Simulation summary

formula & symmetry & system & theory & remark & result \\
\hline
rock-salt calcium monotelluride & - & - & r2SCAN and r2SCAN+rVV10 & - & electronic permittivity 5.92; ionic permittivity 5.30; refractive index 2.43; birefringence 0.000; reflectance below the gap 0.174; electronic polarisability 9.49 Å³ per formula unit \\
As$_{2}$CaO$_{8}$Sn & C2/m & positive charge carriers (holes) & r2SCAN + SOC & - & highest power factor over relaxation time (300 K) 14 ×10¹⁰ W/(m K² s); highest power factor over relaxation time (600 K) 22 ×10¹⁰ W/(m K² s); highest power factor over relaxation time (900 K) 25 ×10¹⁰ W/(m K² s) \\
Cu$_{2}$S$_{2}$SeZr & C2/m & free carriers (electrons) & r2SCAN + SOC & The undoped crystal's own electrons and holes change the coefficient by 10 μV/K or more up to 10¹⁸ per cm³ at 600 K and up to 10¹⁹ at 900 K, and the second set's often at heavier doping and lower temperature too. Those values hang on the gap, and on giving electrons and holes the same relaxation time. r2SCAN usually makes a gap too narrow. HSE06 gives these bands a gap of 1.23 eV & Seebeck coefficient at 600 K (doping 1e+18 per cm³) -579 μV/K; Seebeck coefficient at 600 K (doping 1e+19 per cm³) -400 μV/K; Seebeck coefficient at 600 K (doping 1e+20 per cm³) -212 μV/K; Seebeck coefficient at 600 K (doping 1e+21 per cm³) -42 μV/K \\
IrMg$_{3}$O$_{6}$ & R$\bar{3}$ & at 600 K & r2SCAN meta-GGA & - & lattice thermal conductivity 2.9 W/(m K); isotopically pure lattice thermal conductivity 2.9 W/(m K); lattice thermal conductivity in 100 nm grains 2.5 W/(m K); lattice thermal diffusivity 0.83 mm²/s; isochoric heat capacity 3.53 MJ/(m³ K); heat capacity weighted anharmonic linewidth percent of frequency 5.7 \\
lanthanum monosilicate & P2$_{1}$/c & at 600 K & r2SCAN meta-GGA & - & median free path (heat carriers) 15 nm; median speed (heat carriers) 2.9 km/s; median lifetime (heat carriers) 3.7 ps \\
FeTi & Pm$\bar{3}$m & free carriers (electrons) & r2SCAN + SOC & The undoped crystal's own electrons and holes change the coefficient by 10 μV/K or more up to 10²¹ per cm³ at 300 K, up to 10²¹ at 600 K and up to 10²¹ at 900 K, and the second set's often at heavier doping and lower temperature too. Those values, of which some even have their sign reversed, hang on the overlap, and on giving electrons and holes the same relaxation time. HSE06 gives these bands no gap & Seebeck coefficient at 600 K (doping 1e+18 per cm³) 8 μV/K; Seebeck coefficient at 600 K (doping 1e+19 per cm³) 8 μV/K; Seebeck coefficient at 600 K (doping 1e+20 per cm³) 8 μV/K; Seebeck coefficient at 600 K (doping 1e+21 per cm³) 7 μV/K \\
Mg$_{2}$OSe & Pmmn & positive charge carriers (holes) & r2SCAN + SOC & - & Seebeck coefficient at 900 K (doping 1e+18 per cm³) 703 μV/K; Seebeck coefficient at 900 K (doping 1e+19 per cm³) 505 μV/K; Seebeck coefficient at 900 K (doping 1e+20 per cm³) 306 μV/K; Seebeck coefficient at 900 K (doping 1e+21 per cm³) 109 μV/K \\
Bi$_{4}$I$_{2}$Ru & I4/m & at 600 K & r2SCAN+rVV10 & - & lattice thermal conductivity 0.47 W/(m K); isotopically pure lattice thermal conductivity 0.48 W/(m K); lattice thermal conductivity in 100 nm grains 0.42 W/(m K); lattice thermal diffusivity 0.40 mm²/s; isochoric heat capacity 1.20 MJ/(m³ K); heat capacity weighted anharmonic linewidth percent of frequency 6.7 \\
O$_{6}$SnTiZr & P4$_{2}$nm & - & r2SCAN meta-GGA & signs depend on the cell's orientation & Pockels coefficient (r33) -3.13 pm/V; Pockels coefficient (r13) -2.58 pm/V; Pockels coefficient (r51) -2.07 pm/V \\
O$_{6}$RhY$_{2}$Zn & P2$_{1}$/c & - & PBEsol+U & - & highest polar longitudinal frequency 636 cm-1 \\
NaZr2(PO4)3 & R-3c & holes & r2SCAN + SOC & - & Seebeck coefficient at 900 K (doping 1e+18 per cm³) 732 μV/K; Seebeck coefficient at 900 K (doping 1e+19 per cm³) 534 μV/K; Seebeck coefficient at 900 K (doping 1e+20 per cm³) 336 μV/K; Seebeck coefficient at 900 K (doping 1e+21 per cm³) 143 μV/K \\
Co$_{16}$Si$_{7}$Ta$_{6}$ & Fm$\bar{3}$m & - & r2SCAN meta-GGA & - & vibrational free energy (50 K) 46 meV/atom; vibrational free energy (100 K) 44 meV/atom; vibrational free energy (200 K) 32 meV/atom; vibrational free energy (298 K) 10 meV/atom; vibrational free energy (600 K) -96 meV/atom; vibrational free energy (1000 K) -295 meV/atom \\